P3<sub>2</sub>21 SiO<sub>2</sub>(10-11) with a Fm-3m Mg<sub>2</sub>Sn(110) overlayer, fit 3 by r2SCAN+rVV10 → smallest cross-interface atomic separation 1.94 Å
interface between Pt(001) and quartz-structured SiO<sub>2</sub>(0001) by r2SCAN+rVV10 with HSE06 band edges → n-type Schottky barrier 3.32 eV [expt.: Pt on SiO2 (amorphous): Schottky barrier for electrons 4.3 eV (film, 300 K, photoelectric threshold, metal into oxide, internal photoemission)]
interface between Bi(0001) and Mo<sub>2</sub>N(100) by r2SCAN+rVV10 → interfacial cleavage energy 1.20 J/m2, film–substrate separation 2.51 Å
P4/mbm Hf<sub>3</sub>Si<sub>2</sub>(100) with a P-6m2 NbN(10-10) overlayer by r2SCAN+rVV10 → work of separation (WoS) 2.42 J/m2, smallest cross-interface atomic separation 1.85 Å, ΔΦ (NbN relative to Hf<sub>3</sub>Si<sub>2</sub>) 1.46 eV